DFT results

| Crystal | Symmetry | Method | Calculated smallest direct gap [eV] |
|---|---|---|---|
| Rb2Cs2Se3S3 | Cm | HSE06+D3(BJ) | 2.050 |
| ordered Hf0.5Ti0.5Se2 | Pc, No. 7 | HSE03 | 0.959 |